formula & system & method & remark & change in transition-state energy from the clean surface, with both energies relative to the gas [eV] \\
\hline
reaction Ru(dmpd)2* → Ru(dmpd)* + dmpd* on Ru(0001) precovered with 7.5 NH per nm² & 1.59 nm² cell, dmpd: 2,4-dimethylpentadienyl & RPBE//rev-vdW-DF2 & the layer has a lower arrangement that the search missed; the saddle has no imaginary mode on a rigid slab; the clean surface's value is doubtful; the clean surface was searched harder than the layer; the saddle is mainly another motion than the bond's breaking; it binds differently on the clean surface & 3.19 \\
decomposition of adsorbed CHCCHC to adsorbed CCHC and adsorbed CH on Ir(111) with 5.8 preadsorbed O atoms per nm² & 1.03 nm² cell & rev-vdW-DF2 & this method missed its lab check on clean surfaces' barriers; the barrier may be too high, as the path starts above the reactants' lowest state; the layer rearranges into a higher form than its reference, and a lower one may exist; the clean surface's value is doubtful & 1.40 \\
N$_2$H$_4$* → NH$_2$NH* + H* on Cp-precovered Rh(111) (1.9 Cp/nm²) & 1.57 nm² cell & RPBE//rev-vdW-DF2 & the clean surface's cell may differ in width & 0.38 \\
HCOOH* dissociation to HCO* + OH* on Mo(110) with 2.3 acac/nm² preadsorbed & 1.75 nm² cell, acac: acetylacetonate & optB88-vdW//rev-vdW-DF2 & the same calculation in rev-vdW-DF2 missed its lab check on clean surfaces' barriers; the layer has a lower arrangement that the search missed; the clean surface's cell may differ in width & 0.86 \\